DFT results

Q: What does a learned potential (on structures that it relaxed and DFT didn't) give for Mg1 Mn1 O3 (R-3) (ion: O, by: vacancy, directions: 1)?
A: The diffusion barrier of oxygen vacancies along the easiest route, computed with a machine-learning force field (MLFF) is 1.32 eV.